Simulation summary

## DyNi2P2 in I4/mmm
HSE06 results
calculated band-gap energy: 0.0 eV

## Cu2Al3 in P-3m1, Cd replacing Cu (CdCu), 1 of 12 replaced
PET-OMat-S (machine-learned potential) results
substitution energy E_sub: 1.9 eV

## La6GeP2Te3 in P-1, neutral Te vacancy (site 1 of 2), 36-atom cell
PBEsol results
D(E) averaged from about 0.4 eV below to about 0.4 eV above EF: 0.471 states/eV per atom

## NaBa3NbO6 in R-3c, neutral Ba interstitial, 44-atom cell, from the pure elements
r2SCAN results
energy of formation: 4.2 eV

## MnRhP in Pnma
HSE06 results
remark: doubtful: it includes the strain energy of another functional's geometry
E_form: -0.8 eV/atom

## Ti5Ru4Rh in P4/mmm, (110) surface, 8.6 Å film
r2SCAN+SOC results
calculated band-gap energy: 0.0 eV

## Ge2AlTaO6, Cu replacing Ge (CuGe) in a sheet, 1 of 6 replaced
PBEsol+SOC results
total spin magnetic moment of the cell: 0.982 Bohr magnetons
maximum local spin moment: 0.442 Bohr magnetons
largest single-atom μ_orb (magnitude): 0.602 Bohr magnetons

## ordered In0.875Ga0.125P0.375As0.625 in P1, neutral As-on-In antisite (AsIn) (site 6 of 7), 32 atoms per supercell
optB88-vdW results
calculated occupied-unoccupied gap: 0.000 eV

## AlBN2(010) in Pc, 11.3-Å-thick slab
TM results
calculated band-gap energy: 2.9 eV

## SrRh2Sn2 in P4/nmm
SOGGA results
D(E) averaged from about 0.4 eV below to about 0.4 eV above EF: 0.592 states/eV per atom

## WReS2Te2 in Cm
r2SCAN+D3(BJ) results
average distance from W to its 6 nearest neighbors: 2.504 Å

## Ni6Zn2N in P4/mmm, Co replacing Zn (CoZn), 1 of 8 replaced
PBEsol results
substitution energy E_sub: 1.3 eV

## Cd4Hg2Se5Te in Cm, neutral Hg vacancy (VHg) (next to 3 Se and 1 Te), 36 atoms per supercell
r2SCAN results
average outward movement of the atoms coordinating the defect site: -0.236 Å
largest displacement of a host atom: 0.423 Å

## MgRuIrSn in F-43m
PBEsol results
D(E) averaged from about 0.4 eV below to about 0.4 eV above EF: 0.487 states/eV per atom

## SrScAs in P4/nmm
PBEsol results
D(E) averaged from about 0.2 eV below to about 0.2 eV above EF: 0.860 states/eV per atom
Hill-averaged shear modulus GH: 22.16 GPa
Hill Young's modulus EH: 50.80 GPa
single-crystal elastic constant C11: 88.37 GPa
single-crystal elastic constant C12: 17.64 GPa
single-crystal elastic constant C13: 9.80 GPa

## CaYPt2 in P4/mmm, neutral Ca-on-Y antisite (CaY), 32 atoms per supercell
r2SCAN+SOC results
D(E) averaged from about 0.4 eV below to about 0.4 eV above EF: 0.404 states/eV per atom